r2SCAN gives BaMgAsF (P4/nmm) a rms displacement at 298 K (F, c) of 0.117 Å and a rms displacement at 298 K (F, perpendicular to c) of 0.112 Å.